Computed values

According to harmonic transition-state theory on r2SCAN+rVV10//rev-vdW-DF2, the reaction CH2CF2* → CHCF2* + H* on Rh(100) (remark: the same calculation in rev-vdW-DF2 missed its lab check on barriers) has a log₁₀ of the forward rate constant kf (s⁻¹) at 200 °C of 9.2, a log₁₀ of the forward rate constant kf (s⁻¹) at 300 °C of 9.9, a log₁₀ of the forward rate constant kf (s⁻¹) at 400 °C of 10.3, a log10 kb (s⁻¹ per site, unit coverages) at 300 °C of 7.8 and a log10 of the reactive sticking probability at 300 °C of 0.0.
According to one-shot HSE06 on r2SCAN+rVV10 orbitals and geometries, a free-standing (001) film of 6 cation layers cut from monoclinic (P21/c) ZrO2 (2×1 cell, bare, doped with 1 Ba for Zr and 1 O vacancy per 54 Å² cell, dopants in the middle layers) (remark: not checked against measurements; the doped film is only metastable; the k-mesh can miss a band edge) has an ionisation potential referenced to the higher of the two faces' vacuum levels of 8.82 eV, an ionization potential (IP) at the face with the lower vacuum level of 8.19 eV, an electron affinity (EA) at the higher-vacuum-level face of 3.88 eV, a lower-vacuum-level-side electron affinity of 3.25 eV and a computed bandgap (counting any surface states) of 4.94 eV.
According to r2SCAN+rVV10//rev-vdW-DF2, SiBr2CH3(a) → SiBrCH3(a) + Br(a) on the Si-terminated (110) face of Mo5Si3 (remark: the same calculation in rev-vdW-DF2 missed its lab check; the saddle is mainly another motion than the bond's breaking) has a transition-state energy relative to the adsorbed reactant of 0.20 eV.
According to r2SCAN on r2SCAN+rVV10 geometries, a surface O atom (bonded to 3 Zr, and to Sn of the adsorbate; 0.4 Å below the adsorbate-free surface's top heavy atom) beside intact adsorbed Sn(NMe2)4 on bare m-ZrO2(-111) surface (coverage 0.75 per nm²) has a ground-state Bader charge of O of -1.37 e and a Bader charge on O in the core-hole state, including the charge of the hole of -0.85 e.